Calculated properties

InMe3 adsorbed on amorphous Si3N4 with 4.3 NH2 and 4.3 NH per nm², coverage 0.86 per nm², intact
functional: r2SCAN+rVV10
remark: one small patch, and a learned potential made the glass; the surface is metastable, as it has a lower form; at best metastable, as a reacted form is lower in r2SCAN+rVV10
total Bader charge summed over the adsorbate atoms, net of nuclear charge: -0.09 e
ΔE<sub>vac</sub> on adsorption: 0.76 eV

o-HfO<sub>2</sub> [Pca2<sub>1</sub>], Na<sub>Hf</sub>
functional: DD-RSH-CAM
remark: a further charge may be stable
highest stable charge state: 1 e
lowest stable defect charge state: -3 e